CuSnSb$_2$ in I$\bar{4}$2d, No. 122 (+1.5% (001) biaxial strain) was studied in r2SCAN, where its volume per atom equals 29.8 A^3/atom.

Ni$_2$Cu$_4$Al$_9$ in P$\bar{3}$m1, No. 164 (20 GPa) was studied in r2SCAN, where its volume per atom equals 12.5 A^3/atom.